formula, symmetry, case, method, remark, result
Ge₉Si₇, "R3m, rhombohedral", -, DFT-HSE06, -, theoretical widest gap in the density of states around EF 0.912 eV; theoretical ε(lowest unoccupied) − ε(highest occupied) 0.912 eV
ScZnSn, Pnma, "(010) surface, 8.6 Å film", DFT-HSE06, -, DOS near EF (about ±0.2 eV) 0.440 states/eV per atom
KAgReBrCl₅, "P1, triclinic", -, DFT-r2SCAN, -, nearest-neighbor distance averaged over Br atoms 2.529 Å
Ba₂In₅Ga₃, "P-4m2, tetragonal", "neutral vacancy on the gallium sublattice (4-fold site), 30-atom cell", r²SCAN+SOC, -, DOS near EF (about ±0.4 eV) 0.273 states/eV per atom
Na₂InGaSe₄, "I-4, tetragonal", "(100) surface plane, 16.8 Å film", DFT-HSE06, -, E_vac − E_CBM 3.8 eV
La₂Pt₄Al₃Si, "P-4m2, tetragonal", -, DFT-r2SCAN, -, cell length a 4.332 Å; c-axis lattice parameter 10.21 Å
Cd₂TaN₃, "C2/m, monoclinic", -, vdW-DF-C09, doubtful: it includes the strain energy of another functional's geometry, heat of formation -0.6 eV atom⁻¹
Sc₂IrNi₃, "R-3m, rhombohedral", -, rMS-RPBEl, -, DOS near EF (about ±0.4 eV) 0.871 states/eV per atom
Ba5SbP2, Fmmm, "Te substituting for P, 1 in 8", BEEF-vdW, doubtful: it includes the strain energy of another functional's geometry, substitution energy E_sub -0.4 eV
CaRhCu4, F-43m, "neutral Cu vacancy, 24-atom cell", DFT-r2SCAN, -, DOS near EF (about ±0.4 eV) 0.399 states/eV per atom
MgZn₂O₃, "Pmn2₁, orthorhombic", "neutral vacancy on the magnesium sublattice, 48-atom cell", mBEEF, -, net spin magnetisation per cell 2.001 μB; max. atomic spin moment ms 0.278 μB
SrAuCuGe₂, "I-4m2, tetragonal", "(100) surface plane, 8.7 Å film", DFT-HSE06, doubtful: it includes the strain energy of another functional's geometry, γ_surf 0.9 J m⁻²
Hf₆ZnSn₂, -, "(10-10)-oriented slab, about 13 Å thick (on the ordered crystal's own axes), with In for the outermost Sn", HSEsol, "doubtful: the average over energy may be far from the value at the Fermi level itself, and can even change the other way", DOS near EF (about ±0.2 eV) 0.864 states/eV per atom
CrCo5Al4, P4/mmm, -, MACE-MPA-0 (machine-learned potential), -, volume per atom 12 Å³/atom
Ga₃AsSb₂, "Pmm2, orthorhombic", "neutral native arsenic interstitial, 24-atom cell, from the pure elements", PET-OMat-S (machine-learned potential), -, formation energy E_f 2.0 eV
PdAu₄Al, "Amm2, orthorhombic", "platinum at the palladium position, 1 in 6", DFT-HSE06, -, DOS near EF (about ±0.4 eV) 0.278 states/eV per atom